We ran r2SCAN on Mn on Sc's site in ScAl7N8 (Cm) (an ordered alloy) and found that its Q_Bader(Mn), q = +2 is 1.69 e, its Q_Bader(Mn), q = +1 is 1.63 e, its Q_Bader(Mn), q = 0 is 1.50 e and its Q_Bader(Mn), q = -1 is 1.27 e. We ran r2SCAN on Sr-site Mn in cubic perovskite TiSrO3 and found that its Q_Bader(Mn), q = +2 is 1.93 e, its Q_Bader(Mn), q = +1 is 1.75 e and its Q_Bader(Mn), q = 0 is 1.51 e. When the Mn interstitial in 2H-MoTe2 is calculated with r2SCAN+rVV10, the Q_Bader(Mn), q = +1 is 0.88 e and the Q_Bader(Mn), q = 0 is 0.43 e.